RuCoNi₂Si₈ [P2/m, No. 10] (biaxial ε∥ = -1.5%, (001) plane) was studied in PET-OMat-S (machine-learned potential), where its strain energy per atom equals 3.758 meV/atom and its mean biaxial stress (tension positive) equals -2.757 GPa.

A free-standing 2D crystal of SnZrS₂Te₂ (in-plane εxx = εyy = +1.5%) was studied in PET-MAD-S 1.6 (machine-learned potential), where its strain energy per atom equals 4.117 meV/atom and its avg. in-plane σ2D (tension > 0) equals 0.988 N/m.